| compound | space group | system | method | remark | result |
|---|---|---|---|---|---|
| B1 MgO | - | B dopant on a Mg site (B_Mg), defect charge -1, B in a relaxed off-site position, scattering by free carriers excluded, 1e20 defects per cm³ | r2SCAN + T-matrix and Boltzmann transport | this method missed its lab check on dopants that give free carriers; the defect's scattering is probably a little low | lattice thermal conductivity at 300 K (with only the defect's force-constant change) 35.7 W/(m K) |
| zinc-blende AlP | F-43m | Ta on Al's site, neutral, 2 unpaired electrons, 1e20 defects/cm³ | HSE06 (partly with r2SCAN force constants) + T-matrix and Boltzmann transport | the same calculation in r2SCAN missed its lab check; leaves out scattering by the defect's spin or reorientation | lattice thermal conductivity at 300 K (free paths limited by boundaries to 20 nm) 10.8 W/(m K); lattice thermal conductivity at 300 K (free paths limited by boundaries to 100 nm) 20.2 W/(m K); lattice thermal conductivity at 300 K (free paths limited by boundaries to 1000 nm) 29.0 W/(m K) |
| wurtzite AlN | P63mc | Y on Al's site, neutral, 1e20 defects/cm³, averaged over directions | PBEsol (partly with r2SCAN force constants) + T-matrix and Boltzmann transport | the same calculation in r2SCAN missed its lab check | lattice thermal conductivity at 300 K (with only the defect's mass change) 150 W/(m K); lattice thermal conductivity at 300 K (with only the defect's force-constant change) 167 W/(m K) |
| zinc-blende AlAs | F4̄3m | Sb dopant on an Al site (Sb_Al), neutral, defect concentration 1 × 10²⁰ cm⁻³ | r2SCAN + T-matrix and Boltzmann transport | this method missed its lab check | lattice thermal conductivity at 300 K (with only the defect's mass change) 41.0 W/(m K); lattice thermal conductivity at 300 K (with only the defect's force-constant change) 26.9 W/(m K) |
| wurtzite ZnO | - | P dopant on an O site (P_O), direction-averaged, defect charge -1, carrier-phonon scattering not included | HSE06 (partly with r2SCAN force constants) + T-matrix and Boltzmann transport | the same calculation in r2SCAN missed its lab check on dopants that give free carriers; the defect's scattering is probably a little low; the change in the bonds probably reaches beyond the atoms calculated | lattice thermal conductivity at 300 K (1e17 defects/cm³) 54.1 W/(m K); lattice thermal conductivity at 300 K (1e18 defects/cm³) 53.8 W/(m K); lattice thermal conductivity at 300 K (1e19 defects/cm³) 50.9 W/(m K); lattice thermal conductivity at 300 K (1e20 defects/cm³) 37.5 W/(m K); lattice thermal conductivity at 300 K (1e21 defects/cm³) 17.8 W/(m K) |
| wurtzite BeO | - | Li in an interstitial position (Liᵢ), direction-averaged, defect charge +1, carrier-phonon scattering not included | r2SCAN + T-matrix and Boltzmann transport | this method missed its lab check on dopants that give free carriers; the defect's scattering is probably a little low | lattice thermal conductivity at 300 K (1e17 defects/cm³) 353 W/(m K); lattice thermal conductivity at 300 K (1e18 defects/cm³) 351 W/(m K); lattice thermal conductivity at 300 K (1e19 defects/cm³) 328 W/(m K); lattice thermal conductivity at 300 K (1e20 defects/cm³) 233 W/(m K); lattice thermal conductivity at 300 K (1e21 defects/cm³) 124 W/(m K) |
| Si-I | - | Mo in an interstitial position (Moᵢ), neutral, defect concentration 1 × 10²⁰ cm⁻³ | PBEsol (partly with r2SCAN force constants) + T-matrix and Boltzmann transport | the same calculation in r2SCAN missed its lab check; from a small supercell, whose images affect the defect strongly | lattice thermal conductivity at 300 K (with only the defect's force-constant change, as if it had no mass) 87.3 W/(m K) |
| zinc-blende GaAs | - | Cu dopant on a Ga site (Cu_Ga), -2 charge state, excluding phonon scattering by free carriers | r2SCAN + T-matrix and Boltzmann transport | this method missed its lab check on dopants that give free carriers; the defect's scattering is probably a little low; the change in the bonds probably reaches beyond the atoms calculated | lattice thermal conductivity at 300 K (1e17 defects/cm³) 42.6 W/(m K); lattice thermal conductivity at 300 K (1e18 defects/cm³) 42.5 W/(m K); lattice thermal conductivity at 300 K (1e19 defects/cm³) 41.5 W/(m K); lattice thermal conductivity at 300 K (1e20 defects/cm³) 35.0 W/(m K); lattice thermal conductivity at 300 K (1e21 defects/cm³) 20.2 W/(m K) |
| cubic BAs | F4̄3m | P dopant on a B site (P_B), neutral charge state | HSE06 (partly with r2SCAN force constants) + T-matrix and Boltzmann transport | the same calculation in r2SCAN missed its lab check; rough, as it's largely extrapolated to long waves; rough, as its electronic state depends on the k-points; the force constants are rough | lattice thermal conductivity at 300 K (1e21 defects/cm³) 22.7 W/(m K) |
| B3 AlSb | - | C dopant on an Al site (C_Al), N_defect = 1e20 cm^-3, charge state +1, free-carrier scattering omitted | r2SCAN + T-matrix and Boltzmann transport | this method missed its lab check on dopants that give free carriers; the defect's scattering is probably a little low | lattice thermal conductivity at 300 K (free paths limited by boundaries to 20 nm) 4.28 W/(m K); lattice thermal conductivity at 300 K (free paths limited by boundaries to 100 nm) 9.34 W/(m K); lattice thermal conductivity at 300 K (free paths limited by boundaries to 1000 nm) 19.0 W/(m K) |
| monoclinic ZrO₂ | P2₁/c | Mg dopant on a Zr site (Mg_Zr), direction-averaged, q = -2, n_def = 1e20 cm⁻³, carrier-phonon scattering not included | HSE06 (partly with r2SCAN force constants) + T-matrix and Boltzmann transport | the same calculation in r2SCAN missed its lab check on dopants that give free carriers; the defect's scattering is probably a little low; the host's anharmonic force constants fit less well than usual | lattice thermal conductivity at 300 K (free paths limited by boundaries to 20 nm) 4.60 W/(m K); lattice thermal conductivity at 300 K (free paths limited by boundaries to 100 nm) 6.60 W/(m K); lattice thermal conductivity at 300 K (free paths limited by boundaries to 1000 nm) 8.73 W/(m K) |
| zinc-blende Ge₀.₅Si₀.₅ | F4̄3m | Zn dopant on a Ge site (Zn_Ge), ordered cell, defect charge -2, scattering by free carriers not included | HSE06 (partly with r2SCAN force constants) + T-matrix and Boltzmann transport | the same calculation in r2SCAN missed its lab check on dopants that give free carriers; the real, disordered material conducts heat much less well | lattice thermal conductivity at 300 K (1e17 defects/cm³) 133 W/(m K); lattice thermal conductivity at 300 K (1e18 defects/cm³) 132 W/(m K); lattice thermal conductivity at 300 K (1e19 defects/cm³) 123 W/(m K); lattice thermal conductivity at 300 K (1e20 defects/cm³) 86.0 W/(m K); lattice thermal conductivity at 300 K (1e21 defects/cm³) 37.8 W/(m K) |
| wurtzite GaN | P63mc | Se on N's site, charge +1, no free-carrier scattering, 1e20 defects/cm³, averaged over directions | r2SCAN + T-matrix and Boltzmann transport | this method missed its lab check on dopants that give free carriers; the defect's scattering is probably a little low | lattice thermal conductivity at 300 K (free paths limited by boundaries to 20 nm) 16.1 W/(m K); lattice thermal conductivity at 300 K (free paths limited by boundaries to 100 nm) 35.6 W/(m K); lattice thermal conductivity at 300 K (free paths limited by boundaries to 1000 nm) 68.8 W/(m K) |
| 4H-SiC | - | Zr dopant on a C site (Zr_C), 4H, C(k) site, q = +2, off-center Zr, no phonon-carrier scattering, orientational average | HSE06 (partly with r2SCAN force constants) + T-matrix and Boltzmann transport | the same calculation in r2SCAN missed its lab check on dopants that give free carriers; the defect's scattering is probably a little low; from a small supercell, whose images affect the defect strongly | lattice thermal conductivity at 300 K (1e17 defects/cm³) 467 W/(m K); lattice thermal conductivity at 300 K (1e18 defects/cm³) 436 W/(m K); lattice thermal conductivity at 300 K (1e19 defects/cm³) 295 W/(m K); lattice thermal conductivity at 300 K (1e20 defects/cm³) 117 W/(m K) |
| C | Fd-3m | O on C's site, charge -2, no free-carrier scattering | HSE06 (partly with r2SCAN force constants) + T-matrix and Boltzmann transport | the same calculation in r2SCAN missed its lab check on dopants that give free carriers; from a small supercell, whose images affect the defect strongly | lattice thermal conductivity at 300 K (1e17 defects/cm³) 2600 W/(m K); lattice thermal conductivity at 300 K (1e18 defects/cm³) 2450 W/(m K); lattice thermal conductivity at 300 K (1e19 defects/cm³) 1720 W/(m K); lattice thermal conductivity at 300 K (1e20 defects/cm³) 739 W/(m K); lattice thermal conductivity at 300 K (1e21 defects/cm³) 276 W/(m K) |
| β-Ga₂O₃ | C2/m | Mg dopant on a Ga site (Mg_Ga), 1×10²⁰ defects per cm³ on octahedral gallium sites, each of charge -1, ignoring scattering by free electrons and holes, mean over crystal directions | PBEsol (partly with r2SCAN force constants) + T-matrix and Boltzmann transport | the same calculation in r2SCAN missed its lab check on dopants that give free carriers; the defect's scattering is probably a little low | lattice thermal conductivity at 300 K (free paths limited by boundaries to 20 nm) 5.55 W/(m K); lattice thermal conductivity at 300 K (free paths limited by boundaries to 100 nm) 9.01 W/(m K); lattice thermal conductivity at 300 K (free paths limited by boundaries to 1000 nm) 13.6 W/(m K) |
| β-Si₃N₄ | P6₃/m | Mg dopant on a Si site (Mg_Si), uncharged, 2 unpaired electrons per defect, mean over crystal directions | r2SCAN + T-matrix and Boltzmann transport | this method missed its lab check; leaves out scattering by the defect's spin or reorientation; this method makes the pure crystal's conductivity far too high; the force constants are rough; sensitive to a small gap between the defect's levels | lattice thermal conductivity at 300 K (1e17 defects/cm³) 204 W/(m K); lattice thermal conductivity at 300 K (1e18 defects/cm³) 199 W/(m K); lattice thermal conductivity at 300 K (1e19 defects/cm³) 162 W/(m K); lattice thermal conductivity at 300 K (1e20 defects/cm³) 76.8 W/(m K) |
| rutile SnO2 | P42/mnm | As on Sn's site, charge +1, no free-carrier scattering, 1e20 defects/cm³, averaged over directions | PBEsol (partly with r2SCAN force constants) + T-matrix and Boltzmann transport | the same calculation in r2SCAN missed its lab check on dopants that give free carriers | lattice thermal conductivity at 300 K (with only the defect's mass change) 36.3 W/(m K) |
| zinc-blende BP | F-43m | S on P's site, charge +1, no free-carrier scattering, 1e20 defects/cm³ | HSE06 (partly with r2SCAN force constants) + T-matrix and Boltzmann transport | the same calculation in r2SCAN missed its lab check on dopants that give free carriers | lattice thermal conductivity at 300 K (with only the defect's mass change) 534 W/(m K); lattice thermal conductivity at 300 K (with only the defect's force-constant change) 513 W/(m K) |
| cubic InP | F4̄3m | Cu dopant on an In site (Cu_In), -2 charge state, excluding phonon scattering by free carriers | HSE06 (partly with r2SCAN force constants) + T-matrix and Boltzmann transport | the same calculation in r2SCAN missed its lab check on dopants that give free carriers; the defect's scattering is probably a little low; the change in the bonds probably reaches beyond the atoms calculated | lattice thermal conductivity at 300 K (1e17 defects/cm³) 71.7 W/(m K); lattice thermal conductivity at 300 K (1e18 defects/cm³) 71.1 W/(m K); lattice thermal conductivity at 300 K (1e19 defects/cm³) 66.4 W/(m K); lattice thermal conductivity at 300 K (1e20 defects/cm³) 45.2 W/(m K); lattice thermal conductivity at 300 K (1e21 defects/cm³) 20.1 W/(m K) |
| c-BN | - | Na dopant on a B site (Na_B), charge state +1, 3 unpaired electrons, free-carrier scattering neglected, defect concentration 1 × 10²⁰ cm⁻³ | HSE06 (partly with r2SCAN force constants) + T-matrix and Boltzmann transport | the same calculation in r2SCAN missed its lab check on dopants that give free carriers; leaves out scattering by the defect's spin or reorientation; from a small supercell, whose images affect the defect strongly | lattice thermal conductivity at 300 K (with only the defect's mass change) 667 W/(m K) |
| rhombohedral Ga1 In1 O4 Zn1 | R3m | As dopant on an In site (As_In), ordered supercell, charge state 0, 1E+20 defects/cc, isotropic average | r2SCAN + T-matrix and Boltzmann transport | this method missed its lab check; the real, disordered material conducts heat much less well | lattice thermal conductivity at 300 K (with only the defect's mass change) 24.2 W/(m K); lattice thermal conductivity at 300 K (with only the defect's force-constant change) 20.5 W/(m K) |
| diamond-cubic Ge | Fd-3m | interstitial Si, neutral | PBEsol (partly with r2SCAN force constants) + T-matrix and Boltzmann transport | the same calculation in r2SCAN missed its lab check; from a small supercell, whose images affect the defect strongly; the host's gap nearly or wholly closes in this functional | lattice thermal conductivity at 300 K (1e17 defects/cm³) 49.8 W/(m K); lattice thermal conductivity at 300 K (1e18 defects/cm³) 49.1 W/(m K); lattice thermal conductivity at 300 K (1e19 defects/cm³) 43.9 W/(m K); lattice thermal conductivity at 300 K (1e20 defects/cm³) 27.7 W/(m K); lattice thermal conductivity at 300 K (1e21 defects/cm³) 11.0 W/(m K) |
| m-HfO₂ | - | F dopant on an O site (F_O), 3-fold O site, q = +1, 1e20 cm⁻³ defects, no phonon-carrier scattering, a < b < c setting | r2SCAN + T-matrix and Boltzmann transport | this method missed its lab check on dopants that give free carriers; the defect's scattering is probably a little low; the host's anharmonic force constants fit less well than usual | lattice thermal conductivity at 300 K (along a) 12.7 W/(m K); lattice thermal conductivity at 300 K (along b) 14.1 W/(m K); lattice thermal conductivity at 300 K (perpendicular to a and b) 10.8 W/(m K) |